Simulation summary

Rb6C32Te9 in Pmm2, orthorhombic by r2SCAN+rVV10 => magnetic moment per atom 0.00 μB/atom
Ga2Cs3SiAsTe5 in P-1, triclinic by r2SCAN+rVV10 => average volume per atom 38.2 A^3/atom
Ag8CdAl6TcF32 in P-1 by r2SCAN => average volume per atom 12.4 A^3/atom
Hf5Si3 in I4/mcm, tetragonal by r2SCAN => theoretical density 11.11 g cm⁻³, energy above the lowest-energy combination of other phases 79 meV per atom, atomization energy per atom 6.47 eV/atom, density of states at the Fermi level 0.95 per eV per atom; vs observed: Hf5Si3 (D8_8, P63/mcm): density = 10.8 g/cm³ (possibly stabilised by C, N, O or B impurities, X-ray density)
Ta2Hf7N9 in Fm-3m, cubic by r2SCAN => magnetic moment per atom 0.00 μB/atom
Li8Ga2As2S3 in P-3m1 by r2SCAN => bulk modulus K 47 GPa
ZrThN2 in R-3m, rhombohedral by r2SCAN => bulk modulus K 214 GPa
Sr16Ca7TiGeW7O48 in P1, triclinic by r2SCANh => theoretical energy band gap 3.89 eV